AgPt$_2$Sc in #139 / HSE / electronic DOS in a window of about ±0.2 eV centered on the Fermi energy: 0.274 states/eV per atom / Fermi-surface average of v$_F$: 7.626 10⁵ m/s
ZrTaMo2 in Fm-3m / GGA-PBEsol / electronic DOS in a window of about ±0.2 eV centered on the Fermi energy: 1.118 states/eV per atom / Fermi-surface average of v$_F$: 5.313 10⁵ m/s / Voigt–Reuss–Hill shear modulus: 47.23 GPa / Young's modulus (Voigt–Reuss–Hill average): 131.4 GPa / single-crystal elastic constant C11: 303.1 GPa / single-crystal elastic constant C12: 149.5 GPa
IrLi$_2$Sb in #216 / GGA-PBEsol / electronic DOS in a window of about ±0.2 eV centered on the Fermi energy: 0.452 states/eV per atom / Fermi-surface average of v$_F$: 6.881 10⁵ m/s / direction-averaged Drude plasma frequency: 6.363 eV / directionally averaged resistivity–mean free path product: 9.017 10⁻¹⁶ Ω m²
In$_2$Ga$_3$P$_2$Bi$_3$ in #160 / TM / electronic DOS in a window of about ±0.2 eV centered on the Fermi energy: 0.102 states/eV per atom
Al$_3$CuPt$_2$ in #164 / LDA / electronic DOS in a window of about ±0.2 eV centered on the Fermi energy: 0.209 states/eV per atom
SnInAu in #216 / HSE / electronic DOS in a window of about ±0.2 eV centered on the Fermi energy: 0.282 states/eV per atom / Fermi-surface average of v$_F$: 12.79 10⁵ m/s
CoV in #221 / HSE / electronic DOS in a window of about ±0.2 eV centered on the Fermi energy: 0.231 states/eV per atom / spin polarisation of the electronic states near the Fermi level: 65.24 % / highest spin moment of any atom: 1.853 μ_B
PdCo$_3$Ni$_2$ in #187, biaxial ε$_∥$ = -1.5%, (11$\bar{2}$0) plane / vdW-DF-C09 / electronic DOS in a window of about ±0.2 eV centered on the Fermi energy: 1.078 states/eV per atom / spin polarisation of the electronic states near the Fermi level: -70.69 % / highest spin moment of any atom: 1.742 μ_B
Zn$_2$PdNiAs$_2$ in #115, under uniaxial strain of +1.5% in the [100] direction / HSE12s / electronic DOS in a window of about ±0.2 eV centered on the Fermi energy: 0.221 states/eV per atom / strain energy per atom: 0.932 meV per atom / uniaxial normal stress (compression negative): 1.379 GPa
NbW3 in Immm / WC / electronic DOS in a window of about ±0.2 eV centered on the Fermi energy: 0.401 states/eV per atom
Au$_2$RhSc in #123 / LDA / electronic DOS in a window of about ±0.2 eV centered on the Fermi energy: 0.167 states/eV per atom
Al$_2$GaN$_2$P in #156, under uniaxial strain of -2.25% in the [11$\bar{2}$0] direction, other dimensions fixed / r2SCAN-L / electronic DOS in a window of about ±0.2 eV centered on the Fermi energy: 0.072 states/eV per atom
PtAg2Cu in Cmmm / LDA / electronic DOS in a window of about ±0.2 eV centered on the Fermi energy: 0.327 states/eV per atom / Fermi-surface average of v$_F$: 8.074 10⁵ m/s
trigonal BaSi$_2$ in #164 / OFR2 / electronic DOS in a window of about ±0.2 eV centered on the Fermi energy: 0.304 states/eV per atom / Fermi-surface average of v$_F$: 5.414 10⁵ m/s
RuTa$_2$Ti$_2$ in #139 / HSE / electronic DOS in a window of about ±0.2 eV centered on the Fermi energy: 0.819 states/eV per atom
MoTa2W3 in Cmm2 / HSE / electronic DOS in a window of about ±0.2 eV centered on the Fermi energy: 0.458 states/eV per atom
CuLaAl in #129 / GGA-PBEsol / electronic DOS in a window of about ±0.2 eV centered on the Fermi energy: 0.651 states/eV per atom / Voigt–Reuss–Hill shear modulus: 18.91 GPa / Young's modulus (Voigt–Reuss–Hill average): 51.29 GPa / single-crystal elastic constant C11: 120.5 GPa / single-crystal elastic constant C12: 18.20 GPa / single-crystal elastic constant C13: 45.14 GPa
MoHf$_2$Sb in #123 / HSE / electronic DOS in a window of about ±0.2 eV centered on the Fermi energy: 0.589 states/eV per atom / Fermi-surface average of v$_F$: 4.596 10⁵ m/s
TiHfOS in #164 / r2SCAN+SOC / electronic DOS in a window of about ±0.2 eV centered on the Fermi energy: 0.560 states/eV per atom
Pb2ZnSn2S5 in R-3m, on the lattice of Pb2CdSn2S5 / GGA-PBEsol / electronic DOS in a window of about ±0.2 eV centered on the Fermi energy: 0.031 states/eV per atom
PtIr in #123 / HSE / electronic DOS in a window of about ±0.2 eV centered on the Fermi energy: 1.046 states/eV per atom
Ag$_2$PdY$_3$ in #123, under 1 GPa / LDA / electronic DOS in a window of about ±0.2 eV centered on the Fermi energy: 0.727 states/eV per atom
TiTaGe$_2$Si$_2$ in #5 / rSCAN / electronic DOS in a window of about ±0.2 eV centered on the Fermi energy: 0.288 states/eV per atom
Ba3LaO4 in C2/m, -4.5% biaxial strain in the (001) plane / HSE / electronic DOS in a window of about ±0.2 eV centered on the Fermi energy: 0.214 states/eV per atom / strain energy per atom: 44.26 meV per atom / average in-plane normal stress (+ tensile, − compressive): -8.458 GPa
Bi$_3$Sn$_2$Zn$_2$As in #5 / LAK / electronic DOS in a window of about ±0.2 eV centered on the Fermi energy: 0.026 states/eV per atom
VPt3 in Pm-3m, -2% uniaxial strain along [111] / LAK / electronic DOS in a window of about ±0.2 eV centered on the Fermi energy: 0.813 states/eV per atom / spin polarisation of the electronic states near the Fermi level: 43.82 % / highest spin moment of any atom: 1.722 μ_B / strain energy per atom: 5.849 meV per atom / uniaxial normal stress (compression negative): -6.110 GPa; vs experimental value: unstrained VPt3 (phase not stated): ordered moment = 1 μB (for V, 1.7 K, atomically ordered)
ZrCaP$_2$ in #166 / r2SCAN+SOC / electronic DOS in a window of about ±0.2 eV centered on the Fermi energy: 0.113 states/eV per atom
Zn$_2$ScSb in #139, constrained to the ScAu$_2$Sb lattice / LDA / electronic DOS in a window of about ±0.2 eV centered on the Fermi energy: 0.686 states/eV per atom / Fermi-surface average of v$_F$: 5.386 10⁵ m/s
InHf$_2$C MAX phase / SOGGA / electronic DOS in a window of about ±0.2 eV centered on the Fermi energy: 0.244 states/eV per atom
Ti6PtAg in Pm-3 / HSE12s+SOC (remark: doubtful: the average over energy may be far from the value at the Fermi level itself, and can even change the other way) / electronic DOS in a window of about ±0.2 eV centered on the Fermi energy: 0.763 states/eV per atom
SnInAuPt$_3$ in #156 / r²SCAN / electronic DOS in a window of about ±0.2 eV centered on the Fermi energy: 0.385 states/eV per atom / direction-averaged Drude plasma frequency: 6.670 eV / basal-plane Drude plasma energy ħω_p: 7.133 eV / intraband plasma frequency ω$_p$ (E ∥ c): 5.633 eV / directionally averaged resistivity–mean free path product: 10.11 10⁻¹⁶ Ω m² / ρλ perpendicular to the c-axis: 9.242 10⁻¹⁶ Ω m²
PtMnTaTi in #216 / r²SCAN (remark: doubtful: the cells may be in different spin or electronic states, so their differences needn't come from the stated change) / electronic DOS in a window of about ±0.2 eV centered on the Fermi energy: 1.089 states/eV per atom / Fermi-surface average of v$_F$: 3.133 10⁵ m/s